Simulation summary

With r²SCAN, we obtain for CaCuGa (space group Imm2) a r2SCAN square-wire resistivity ρ (w = 8 nm, T = 300 K) of 34.1 μΩ·cm. With r²SCAN, we obtain for InCdPt4Si (space group P4/mmm, No. 123) a r2SCAN square-wire resistivity ρ (w = 8 nm, T = 300 K) of 13.0 μΩ·cm. With r²SCAN, we obtain for SnAl2Cu7 (space group Amm2, No. 38) a r2SCAN square-wire resistivity ρ (w = 8 nm, T = 300 K) of 14.5 μΩ·cm. With r²SCAN, we obtain for Mg5InSi (space group P4/mmm) a r2SCAN square-wire resistivity ρ (w = 8 nm, T = 300 K) of 30.8 μΩ·cm. Calculations on IrNiLu2 (space group Fm-3m, No. 225) with r²SCAN yield a r2SCAN square-wire resistivity ρ (w = 8 nm, T = 300 K) of 13.5 μΩ·cm. With r²SCAN, we obtain for Pt3IrSr4P4 (space group R3, No. 146) a r2SCAN square-wire resistivity ρ (w = 8 nm, T = 300 K) of 288.5 μΩ·cm. With r²SCAN, we obtain for Lu3As2Te (space group P6_3/mmc, No. 194) a r2SCAN square-wire resistivity ρ (w = 8 nm, T = 300 K) of 30.4 μΩ·cm. Calculations on NbGeSb (space group P4/nmm, No. 129) with r²SCAN yield a r2SCAN square-wire resistivity ρ (w = 8 nm, T = 300 K) of 85.4 μΩ·cm. Calculations on Heusler AlTiRu2 (space group Fm-3m, No. 225) with r²SCAN yield a r2SCAN square-wire resistivity ρ (w = 8 nm, T = 300 K) of 33.9 μΩ·cm. Calculations on LaPtSi (space group P-6m2) with r²SCAN yield a r2SCAN square-wire resistivity ρ (w = 8 nm, T = 300 K) of 46.5 μΩ·cm. With r²SCAN, we obtain for PtLi2H3 (space group Immm, No. 71) a r2SCAN square-wire resistivity ρ (w = 8 nm, T = 300 K) of 7.6 μΩ·cm. With r²SCAN, we obtain for L21 InPd2Sc a r2SCAN square-wire resistivity ρ (w = 8 nm, T = 300 K) of 26.1 μΩ·cm. With r²SCAN, we obtain for NiAcSi3 (space group I4mm, No. 107) a r2SCAN square-wire resistivity ρ (w = 8 nm, T = 300 K) of 22.4 μΩ·cm. With r²SCAN, we obtain for LaYAu2 (space group Amm2) a r2SCAN square-wire resistivity ρ (w = 8 nm, T = 300 K) of 42.2 μΩ·cm. With r²SCAN, we obtain for PtPd2La (space group P4/mmm, No. 123) a r2SCAN square-wire resistivity ρ (w = 8 nm, T = 300 K) of 18.2 μΩ·cm. With r²SCAN, we obtain for Hg2K (space group Imma, No. 74) a r2SCAN square-wire resistivity ρ (w = 8 nm, T = 300 K) of 66.4 μΩ·cm.